First-principles data

At the PET-OMat-S (machine-learned potential) level, ScInAlN3 (P3m1) shows an elastic stiffness constant C44 of 102.0 GPa, a Poisson's ratio (Voigt–Reuss–Hill average) of 0.252, a longitudinal acoustic velocity (polycrystalline average) of 7.738 km/s, a speed of sound (shear waves, polycrystal) of 4.458 km/s and a Θ_D (elastic) of 663.0 K.
According to Stillinger-Weber (force field), Cd3Zn3SSe5 (P3m1) has an elastic stiffness constant C44 of 28.95 GPa, a Poisson's ratio (Voigt–Reuss–Hill average) of 0.283, a longitudinal acoustic velocity (polycrystalline average) of 4.477 km/s, a speed of sound (shear waves, polycrystal) of 2.463 km/s and a Θ_D (elastic) of 281.0 K.